ωB97X-D3(BJ) gives gaseous LaCl2I (name: dichloroiodolanthanum) a zero-point energy of 0.061 eV.

HSE06 predicts that interstitial H in amorphous InGaZnO4 of low density (5.53 g/cm³) (168-atom sample no. 4, Fermi level at the conduction band minimum, against ½H2) (remark: a learned potential made the glass; not checked against measurements; includes a lasting rearrangement of the glass) has a formation energy at the most stable site (charge -1, as a hydroxyl beside two trapped electrons) of -0.61 eV.

rev-vdW-DF2 predicts that CH3C(CH3)N(ads) on NiAl(110) with Al/Ni termination has a net Bader charge on the adsorbate of -1.12 e, a work function change on adsorption (one adsorbate per 0.94 nm²) of -0.82 eV and a highest harmonic wavenumber of the adsorbate of 3003 cm-1.

RPBE ΔSCF on r2SCAN+rVV10 geometries predicts that a C atom (in CH3; bonded to 3 H, and to Si of the surface; 1.9 Å above the adsorbate-free surface's top heavy atom) of reacted GaMe3 (split into CH3Ga (on Ni and Si) and 2 × CH3 (on Si)) on bare (010) surface of NiSi (space group Pnma, b < a and b < c) (adsorption density 0.89 nm⁻²) (remark: not checked against measurements; the thin slab distorts; the surface is metastable, as it has a lower form; other products may be lower) has a core-level C 1s binding-energy shift (relative to C bonded to 3 H and Ga in gaseous GaMe3, after adding the adsorbate-free surface's work function) of -1.47 eV.

rev-vdW-DF2 on r2SCAN+rVV10 geometries predicts that one Hf atom on a free-standing octahedral (1T) PtSe2 monolayer missing one Se atom from the upper face and a nearest Se atom from the lower face (remark: the same calculation in r2SCAN+rVV10 missed its lab check; a lower state that displaces an atom of the sheet isn't counted) has a binding energy (at its deepest site, against the free atom, positive if bound) of 8.12 eV.

vdW-DF2 gives Ru(EtCp)2 adsorbed on TiN(111), with a full layer of O in the places of the next N, and H on one O in three (adsorbed as the whole molecule, 0.62 per square nanometre) (remark: not checked against measurements; an idealized termination) an adsorption energy (negative if bound) of -1.00 eV.

binary-encounter-Bethe (BEB) theory on Hartree-Fock orbitals with an ωB97M-V threshold predicts that gaseous GaH(NH2)2 (name: diamidohydridogallium) (remark: not checked against measurements) has a total electron-impact ionization cross section at 10 eV of 0.106 Å², a total electron-impact ionization cross section at 12 eV of 0.474 Å², a total electron-impact ionization cross section at 15 eV of 1.42 Å², a total electron-impact ionization cross section at 20 eV of 3.15 Å², a total electron-impact ionization cross section at 30 eV of 5.66 Å² and a total electron-impact ionization cross section at 50 eV of 7.83 Å².

r2SCAN predicts that Ti substituting for Mo neighboring C substituting for S (Ti_Mo–C_S) in 2H-MoS2 (2H polytype, at the measured lattice, charge -1, Cs symmetry, atom: the defect's C, with 2 Mo, 1 Ti and 1 S as neighbours) has an on-site force constant (stiffest axis, with all other atoms held) of 16.6 eV/Å², an on-site force constant (middle axis, with all other atoms held) of 15.7 eV/Å² and an on-site force constant (softest axis, with all other atoms held) of 7.99 eV/Å².